DFT results

Crystal & Symmetry & Theory & Remark & Energy of mixing ΔE$_{mix}$ (reference states: Ba$_2$UMnO$_6$ and Ba$_2$UMnS$_6$, both in space group Fm$\bar{3}$m) [meV per atom] \\
\hline
Ba2UMnS2O4 & I4/mmm & r2SCANh & doubtful: it includes the strain energy of another functional's geometry & 34.94 \\